Relaxed structures from a DFT study of V on W's site at the 1/2⟨111⟩ 71° mixed dislocation in W (Im-3m)

They can include metastable forms and reference structures, such as a clean host or a free molecule. Learned potentials proposed many of the starting structures, and made any amorphous part.

The defect in the dipole's cell (VW608), relaxed in PBEsol with the first 420 atoms held:
609
Lattice="37.532 0 -0.4553 1.2473 31.2353 0.4388 0 0 8.1959" pbc="T T T"
W 36.922 8.81 -0.157
W 33.022 10.916 -0.154
W 36.726 13.341 -0.213
W 25.342 1.913 -0.13
W 33.29 2.059 -0.055
W 29.279 4.149 -0.1
W 21.42 4.219 -0.142
W 37.208 4.397 -0.07
W 25.363 6.362 -0.116
W 33.159 6.452 -0.11
W 17.566 6.561 -0.118
W 29.231 8.595 -0.12
W 21.526 8.669 -0.101
W 25.385 10.83 -0.106
W 17.797 11.057 -0.054
W 21.614 13.177 -0.065
W 37.399 0.061 0.01
W 13.908 8.953 -0.039
W 6.756 9.249 0.12
W 10.371 11.446 0.058
W 6.653 13.708 0.131
W 2.994 11.273 0.212
W 22.564 31.059 0.244
W 3.523 6.744 0.343
W 3.838 2.419 0.469
W 7.911 0.322 0.568
W 7.907 4.784 0.565
W 15.943 0.062 0.672
W 20.04 2.066 0.737
W 11.978 2.424 0.666
W 35.546 11.012 0.735
W 27.98 1.911 0.811
W 24.043 4.155 0.781
W 31.907 4.207 0.823
W 16.131 4.413 0.751
W 27.957 6.356 0.797
W 20.171 6.474 0.792
W 35.771 6.537 0.798
W 12.288 6.76 0.789
W 24.091 8.611 0.802
W 31.803 8.641 0.783
W 16.423 8.842 0.838
W 27.934 10.818 0.79
W 20.313 10.959 0.836
W 35.968 2.169 0.872
W 12.826 11.303 0.92
W 16.62 13.393 0.892
W 16.709 17.959 0.935
W 9.076 9.259 1.008
W 9.16 13.718 0.997
W 12.926 15.843 0.955
W 9.161 18.182 1.005
W 5.337 20.39 1.029
W 12.977 20.359 0.983
W 16.852 22.491 0.982
W 9.16 22.655 1.008
W 13.052 24.835 1.013
W 5.264 24.85 1.003
W 1.271 26.945 0.972
W 17.036 26.93 1.043
W 9.16 27.111 1.008
W 5.193 29.272 0.968
W 13.122 29.267 1.047
W 5.451 11.428 1.072
W 1.678 13.475 1.123
W 5.385 15.907 1.051
W 1.912 8.925 1.174
W 2.36 4.516 1.311
W 6.277 6.861 1.318
W 2.561 0.18 1.399
W 6.558 2.53 1.437
W 37.383 29.07 1.386
W 10.575 0.283 1.526
W 14.682 2.297 1.61
W 10.719 4.663 1.593
W 22.698 1.971 1.667
W 30.627 1.967 1.747
W 26.66 4.128 1.707
W 18.784 4.309 1.671
W 34.549 4.293 1.742
W 22.768 6.404 1.702
W 30.556 6.389 1.712
W 14.949 6.658 1.708
W 26.66 8.584 1.707
W 18.968 8.748 1.732
W 34.368 8.715 1.682
W 30.483 10.849 1.685
W 22.843 10.88 1.731
W 11.452 9.096 1.848
W 15.3 11.17 1.795
W 19.111 13.28 1.779
W 15.421 15.735 1.838
W 7.911 11.514 1.931
W 11.654 13.638 1.864
W 7.902 15.95 1.929
W 11.69 18.141 1.892
W 15.507 20.279 1.878
W 7.886 20.421 1.924
W 4.017 22.598 1.932
W 11.729 22.629 1.912
W 15.649 24.765 1.923
W 7.863 24.883 1.917
W 3.912 27.032 1.891
W 11.777 27.084 1.933
W 7.839 29.327 1.903
W 4.376 9.074 2.019
W 4.16 13.613 1.998
W 4.102 18.114 1.963
W 15.78 29.173 1.978
W 19.877 31.177 2.043
W 0.517 11.131 2.072
W 0.861 6.637 2.158
W 35.952 31.177 2.249
W 5.245 0.282 2.342
W 1.129 2.289 2.257
W 5.096 4.655 2.27
W 9.261 2.533 2.429
W 13.256 0.18 2.469
W 17.369 2.176 2.541
W 9.531 6.867 2.54
W 36.726 13.341 2.519
W 25.342 1.913 2.602
W 29.279 4.149 2.632
W 21.42 4.219 2.59
W 13.451 4.529 2.555
W 25.363 6.362 2.616
W 33.159 6.452 2.622
W 17.566 6.561 2.614
W 29.231 8.595 2.612
W 21.526 8.669 2.631
W 36.922 8.81 2.575
W 25.385 10.83 2.626
W 33.022 10.916 2.578
W 37.399 0.061 2.742
W 33.29 2.059 2.677
W 37.208 4.397 2.662
W 13.908 8.953 2.693
W 17.797 11.057 2.678
W 21.614 13.177 2.667
W 14.137 13.515 2.74
W 17.91 15.619 2.723
W 10.371 11.446 2.79
W 10.42 15.925 2.807
W 14.206 18.062 2.78
W 6.628 18.173 2.849
W 18.023 20.182 2.768
W 10.435 20.409 2.82
W 6.588 22.644 2.835
W 14.294 22.57 2.815
W 18.254 24.677 2.832
W 2.66 24.786 2.824
W 10.456 24.877 2.831
W 6.541 27.09 2.815
W 2.529 29.18 2.769
W 10.478 29.326 2.844
W 6.756 9.249 2.852
W 2.994 11.273 2.944
W 6.653 13.708 2.863
W 2.88 15.809 2.904
W 2.798 20.323 2.869
W 14.401 27.02 2.856
W 18.451 29.062 2.905
W 22.564 31.059 2.976
W 3.523 6.744 3.075
W 3.838 2.419 3.201
W 7.911 0.322 3.3
W 7.907 4.784 3.297
W 15.943 0.062 3.404
W 11.978 2.424 3.398
W 27.98 1.911 3.543
W 20.04 2.066 3.469
W 24.043 4.155 3.513
W 16.131 4.413 3.483
W 27.957 6.356 3.529
W 20.171 6.474 3.524
W 35.771 6.537 3.53
W 12.288 6.76 3.521
W 24.091 8.611 3.534
W 31.803 8.641 3.515
W 27.934 10.818 3.522
W 35.546 11.012 3.467
W 35.968 2.169 3.604
W 31.907 4.207 3.555
W 16.423 8.842 3.57
W 20.313 10.959 3.568
W 16.62 13.393 3.624
W 9.076 9.259 3.741
W 12.826 11.303 3.652
W 9.16 13.718 3.729
W 12.926 15.843 3.687
W 16.709 17.959 3.667
W 9.161 18.182 3.737
W 12.977 20.359 3.715
W 16.852 22.491 3.714
W 9.16 22.655 3.74
W 13.052 24.835 3.745
W 5.264 24.85 3.735
W 1.271 26.945 3.704
W 9.16 27.111 3.74
W 5.193 29.272 3.7
W 5.451 11.428 3.804
W 5.385 15.907 3.783
W 5.337 20.39 3.761
W 17.036 26.93 3.775
W 13.122 29.267 3.779
W 1.912 8.925 3.906
W 1.678 13.475 3.855
W 2.36 4.516 4.043
W 6.277 6.861 4.05
W 2.561 0.18 4.131
W 37.383 29.07 4.118
W 6.558 2.53 4.169
W 10.576 0.283 4.258
W 14.682 2.297 4.342
W 10.719 4.663 4.325
W 22.698 1.971 4.399
W 26.66 4.128 4.439
W 18.784 4.309 4.403
W 22.768 6.404 4.434
W 30.556 6.389 4.444
W 14.949 6.658 4.44
W 26.66 8.584 4.439
W 34.368 8.715 4.414
W 30.483 10.849 4.417
W 30.627 1.967 4.479
W 34.549 4.293 4.474
W 18.968 8.748 4.464
W 22.843 10.88 4.463
W 15.3 11.17 4.526
W 19.111 13.28 4.511
W 11.452 9.096 4.58
W 11.655 13.638 4.596
W 15.421 15.735 4.57
W 11.69 18.141 4.624
W 15.507 20.279 4.61
W 11.729 22.629 4.644
W 7.863 24.883 4.649
W 3.912 27.032 4.623
W 7.839 29.327 4.635
W 7.911 11.514 4.663
W 4.16 13.613 4.73
W 7.902 15.95 4.661
W 4.102 18.114 4.695
W 7.886 20.421 4.656
W 4.017 22.598 4.664
W 15.649 24.765 4.655
W 11.777 27.084 4.665
W 15.78 29.173 4.71
W 4.376 9.074 4.751
W 0.517 11.131 4.804
W 19.877 31.177 4.775
W 0.861 6.637 4.89
W 1.129 2.289 4.989
W 5.096 4.655 5.002
W 35.952 31.177 4.981
W 5.245 0.282 5.074
W 13.256 0.18 5.201
W 9.261 2.533 5.161
W 25.342 1.913 5.334
W 17.369 2.176 5.273
W 21.42 4.219 5.322
W 13.451 4.529 5.287
W 25.363 6.362 5.348
W 17.566 6.561 5.346
W 9.53 6.866 5.272
W 29.231 8.595 5.344
W 36.922 8.81 5.307
W 33.022 10.916 5.31
W 36.726 13.341 5.251
W 33.29 2.059 5.409
W 29.279 4.149 5.364
W 37.207 4.397 5.394
W 33.159 6.452 5.354
W 21.526 8.669 5.363
W 13.908 8.953 5.425
W 25.385 10.83 5.358
W 17.797 11.057 5.41
W 21.614 13.177 5.399
W 37.399 0.061 5.474
W 10.371 11.446 5.522
W 14.137 13.515 5.472
W 17.91 15.619 5.455
W 10.42 15.925 5.539
W 14.206 18.062 5.511
W 18.023 20.182 5.5
W 14.294 22.57 5.547
W 6.541 27.09 5.547
W 2.529 29.18 5.501
W 6.756 9.249 5.584
W 6.653 13.708 5.595
W 2.88 15.809 5.636
W 6.628 18.173 5.581
W 2.798 20.323 5.601
W 10.435 20.409 5.552
W 6.588 22.644 5.567
W 18.254 24.677 5.564
W 2.66 24.786 5.556
W 10.456 24.877 5.563
W 14.401 27.02 5.588
W 18.451 29.062 5.637
W 10.478 29.326 5.576
W 2.994 11.273 5.676
W 22.564 31.059 5.708
W 3.523 6.744 5.807
W 3.838 2.419 5.933
W 7.911 0.322 6.032
W 7.907 4.784 6.029
W 15.943 0.062 6.136
W 11.978 2.424 6.13
W 20.04 2.066 6.201
W 24.043 4.155 6.245
W 16.131 4.413 6.215
W 31.803 8.641 6.246
W 35.546 11.012 6.199
W 27.98 1.911 6.275
W 35.968 2.169 6.336
W 31.907 4.207 6.287
W 27.957 6.356 6.261
W 20.171 6.474 6.256
W 35.771 6.537 6.262
W 12.288 6.76 6.253
W 24.091 8.611 6.266
W 16.423 8.842 6.302
W 27.934 10.818 6.254
W 20.313 10.959 6.3
W 12.826 11.303 6.384
W 16.62 13.393 6.356
W 12.926 15.843 6.419
W 16.709 17.959 6.399
W 12.977 20.359 6.447
W 16.852 22.491 6.446
W 1.271 26.945 6.436
W 5.193 29.272 6.432
W 9.076 9.26 6.472
W 5.451 11.428 6.536
W 9.16 13.718 6.46
W 5.385 15.907 6.515
W 9.161 18.182 6.469
W 5.337 20.39 6.493
W 9.16 22.655 6.472
W 13.052 24.835 6.477
W 5.264 24.85 6.467
W 17.036 26.93 6.507
W 9.16 27.111 6.472
W 13.122 29.267 6.511
W 1.912 8.925 6.638
W 1.678 13.475 6.587
W 2.36 4.516 6.775
W 6.277 6.861 6.782
W 2.561 0.18 6.863
W 6.558 2.53 6.901
W 37.383 29.07 6.85
W 10.575 0.283 6.99
W 22.698 1.971 7.132
W 14.682 2.297 7.074
W 18.784 4.309 7.135
W 10.719 4.663 7.057
W 34.368 8.715 7.146
W 30.483 10.849 7.149
W 30.627 1.967 7.211
W 26.66 4.128 7.171
W 34.549 4.293 7.206
W 22.768 6.404 7.166
W 30.556 6.389 7.176
W 14.949 6.658 7.172
W 26.66 8.584 7.171
W 18.968 8.748 7.196
W 22.843 10.88 7.195
W 19.111 13.28 7.243
W 11.452 9.096 7.312
W 15.3 11.17 7.259
W 11.654 13.638 7.328
W 15.421 15.735 7.302
W 15.507 20.279 7.342
W 7.911 11.514 7.395
W 7.902 15.95 7.393
W 4.102 18.114 7.427
W 11.69 18.141 7.356
W 7.886 20.421 7.388
W 4.017 22.598 7.396
W 11.729 22.629 7.376
W 15.649 24.765 7.387
W 7.863 24.883 7.381
W 3.912 27.032 7.355
W 11.777 27.084 7.397
W 15.78 29.173 7.442
W 7.839 29.327 7.367
W 4.376 9.074 7.483
W 0.517 11.131 7.536
W 4.16 13.613 7.462
W 19.877 31.177 7.507
W 0.861 6.637 7.622
W 1.129 2.289 7.721
W 5.096 4.655 7.734
W 35.952 31.177 7.713
W 5.245 0.282 7.806
W 13.256 0.18 7.933
W 9.261 2.532 7.893
W 17.369 2.176 8.005
W 13.451 4.529 8.019
W 9.531 6.866 8.004
W 14.137 13.515 8.204
W 17.91 15.619 8.187
W 14.206 18.062 8.244
W 18.023 20.182 8.232
W 2.529 29.18 8.234
W 10.42 15.925 8.271
W 6.628 18.173 8.313
W 2.798 20.323 8.333
W 10.435 20.409 8.284
W 6.588 22.644 8.299
W 14.294 22.57 8.279
W 18.254 24.677 8.296
W 2.66 24.786 8.288
W 10.456 24.877 8.295
W 14.401 27.02 8.32
W 6.541 27.09 8.279
W 10.478 29.326 8.308
W 2.88 15.809 8.368
W 18.451 29.062 8.369
W 29.191 13.066 -0.135
W 26.287 24.374 0.17
W 22.369 26.71 0.159
W 26.56 28.704 0.284
W 30.711 26.571 0.446
W 30.574 30.954 0.372
W 34.688 28.948 0.456
W 35.298 20.111 0.641
W 34.95 24.6 0.554
W 35.432 15.555 0.688
W 31.661 17.625 0.716
W 31.386 22.171 0.67
W 24.13 13.1 0.822
W 31.718 13.125 0.75
W 27.919 15.29 0.785
W 27.922 19.742 0.776
W 20.401 15.506 0.876
W 24.171 17.608 0.85
W 20.525 20.072 0.92
W 24.385 22.149 0.87
W 1.449 22.524 1.032
W 20.872 24.58 1.006
W 1.59 18.019 1.079
W 25.099 26.576 1.12
W 21.138 28.942 1.104
W 25.245 30.956 1.188
W 29.26 28.704 1.277
W 33.256 31.056 1.315
W 29.52 24.345 1.389
W 33.452 26.718 1.402
W 37.803 20.228 1.522
W 33.88 22.316 1.529
W 37.577 24.701 1.46
W 34.229 13.221 1.635
W 37.92 15.685 1.569
W 34.142 17.765 1.59
W 30.371 19.809 1.636
W 26.659 13.058 1.709
W 30.436 15.331 1.662
W 26.666 17.529 1.716
W 26.767 21.99 1.696
W 22.896 15.399 1.759
W 19.203 17.848 1.822
W 23.002 19.941 1.795
W 19.401 22.396 1.877
W 23.532 24.48 1.925
W 19.689 26.825 1.963
W 23.842 28.815 2.048
W 27.911 26.452 2.148
W 27.909 30.915 2.146
W 31.976 28.814 2.246
W 36.141 26.84 2.329
W 36.421 22.429 2.413
W 32.287 24.49 2.368
W 32.94 15.429 2.541
W 36.626 17.899 2.471
W 32.822 19.967 2.498
W 29.192 13.066 2.597
W 25.401 15.318 2.639
W 29.168 17.53 2.582
W 29.072 21.977 2.577
W 21.687 17.728 2.706
W 25.457 19.801 2.657
W 21.92 22.288 2.757
W 26.292 24.373 2.902
W 22.369 26.71 2.891
W 26.56 28.705 3.016
W 30.574 30.955 3.104
W 30.713 26.572 3.176
W 34.688 28.948 3.188
W 34.952 24.601 3.284
W 35.432 15.554 3.42
W 31.661 17.624 3.449
W 35.3 20.11 3.372
W 31.439 22.162 3.421
W 31.718 13.124 3.482
W 27.919 15.29 3.516
W 27.914 19.727 3.513
W 24.13 13.1 3.554
W 20.401 15.506 3.608
W 24.17 17.607 3.583
W 24.383 22.148 3.602
W 20.525 20.072 3.653
W 20.872 24.58 3.739
W 1.59 18.019 3.81
W 1.448 22.524 3.764
W 21.138 28.942 3.836
W 25.101 26.576 3.853
W 25.245 30.956 3.92
W 29.26 28.705 4.009
W 33.256 31.056 4.048
W 29.532 24.364 4.13
W 33.452 26.718 4.135
W 37.578 24.701 4.192
W 37.92 15.685 4.301
W 34.141 17.764 4.322
W 37.804 20.228 4.254
W 33.902 22.313 4.266
W 26.659 13.058 4.441
W 34.23 13.221 4.367
W 30.436 15.332 4.395
W 26.662 17.524 4.449
W 30.372 19.806 4.371
W 26.761 21.986 4.436
W 22.895 15.399 4.491
W 23.004 19.942 4.529
W 19.203 17.848 4.554
W 19.404 22.396 4.61
W 23.534 24.479 4.657
W 19.689 26.826 4.695
W 23.842 28.815 4.78
W 27.912 26.451 4.882
W 27.909 30.915 4.878
W 31.975 28.812 4.978
W 36.425 22.429 5.146
W 32.29 24.489 5.102
W 36.141 26.84 5.061
W 36.626 17.898 5.203
W 32.825 19.965 5.231
W 29.191 13.066 5.329
W 32.94 15.43 5.274
W 29.167 17.531 5.313
W 29.07 21.978 5.339
W 25.401 15.317 5.371
W 21.687 17.728 5.438
W 25.461 19.803 5.393
W 21.929 22.289 5.491
W 26.293 24.374 5.634
W 22.369 26.71 5.623
W 26.56 28.705 5.748
W 30.573 30.954 5.836
W 30.709 26.564 5.913
W 34.687 28.948 5.92
W 34.952 24.601 6.018
W 35.301 20.109 6.105
W 31.718 13.125 6.215
W 27.919 15.29 6.249
W 35.432 15.555 6.153
W 31.658 17.63 6.182
W 31.434 22.159 6.159
W 24.13 13.1 6.286
W 20.401 15.506 6.34
W 24.17 17.607 6.315
W 27.918 19.729 6.25
W 24.412 22.154 6.344
W 20.526 20.073 6.385
W 1.59 18.019 6.543
W 1.449 22.524 6.496
W 20.873 24.58 6.47
W 25.1 26.577 6.584
W 21.138 28.942 6.568
W 29.259 28.702 6.742
W 25.245 30.956 6.652
W 33.257 31.057 6.78
W 29.527 24.321 6.888
W 37.578 24.701 6.924
W 33.452 26.718 6.867
W 37.92 15.685 7.033
W 37.804 20.228 6.987
W 33.898 22.314 7
W 34.23 13.221 7.099
W 30.436 15.332 7.126
W 34.14 17.765 7.054
W 30.365 19.818 7.109
W 26.659 13.058 7.173
W 22.896 15.399 7.223
W 26.664 17.525 7.182
W 26.819 22.001 7.189
W 19.203 17.848 7.286
W 23.006 19.944 7.259
W 19.402 22.397 7.341
W 23.534 24.478 7.388
W 19.689 26.825 7.427
W 23.842 28.815 7.512
W 27.911 26.447 7.614
W 27.909 30.915 7.609
W 31.975 28.813 7.709
W 32.282 24.489 7.834
W 36.141 26.84 7.793
W 36.625 17.899 7.936
W 36.423 22.43 7.879
W 32.94 15.431 8.005
W 29.168 17.531 8.046
W 32.819 19.97 7.964
W 25.402 15.318 8.103
W 25.462 19.805 8.121
V 29.073 21.939 8.056
W 21.688 17.729 8.17
W 21.923 22.288 8.219
